Simulation summary

SevenNet-0 (machine-learned potential) gives TaCrN2 (P-6) a bulk modulus of 184 GPa.
DFT (LDA) gives CaFe2PAs (I4mm) a density of states within about 0.4 eV of the Fermi level of 0.594 states/eV per atom.
HSE06@PBE gives ordered Sn0.25Ge0.25Si0.5O2 (C2/m) a theoretical widest gap near the Fermi level of 4.512 eV and a theoretical gap between filled and empty levels of 4.512 eV.
DFT (PBEsol) gives ordered Ga0.75Al0.25P0.75As0.25 (11-20) (R3m) (d_slab = 9.7 Å) an electron affinity of 4.5 eV.
MACE-MPA-0 (machine-learned potential) predicts that a V_Si^{0} center (5-fold site) in ThRhSi3 (I4mm) (25-atom supercell, referenced to the pure elements) has a defect formation energy of 1.6 eV.
WC predicts that ordered Hf0.25Ti0.75Si0.75Ge0.25 (Pm) has an energy of formation of -0.8 eV per atom.
DFT (PBEsol) gives CaAlAs (P3m1) a lowest optical phonon at the zone centre (negative if imaginary) of 152.5 cm⁻¹.
DFT (PBEsol) gives an Au_Hg center in Hg2ZnTe3 (C2) (1 of 8 replaced) (remark: doubtful: it includes the strain energy of another functional's geometry) a substitution energy of 0.4 eV.
DFT (PBEsol) predicts that Mg6SnAs (Amm2) has a density of states within about 0.4 eV of the Fermi level of 0.369 states/eV per atom.
revPBE predicts that ordered Ga0.5Al0.5Sb (11-20) (R3m) (d_slab = 8.8 Å) (remark: doubtful: it includes the strain energy of another functional's geometry) has a surface energy of 0.4 J/m².
DFT (PBE) predicts that a Cd_In center (site 3 of 3) in ScIn3O6 (R3) (1 of 12 replaced) has a net spin moment of the cell of 1 μB and a largest spin moment on one atom of 0.125 μB.
DFT (r2SCAN) gives zinc silicon phosphide (ZnSiP2) (P3m1) a density of states within about 0.4 eV of the Fermi level of 0.168 states/eV per atom.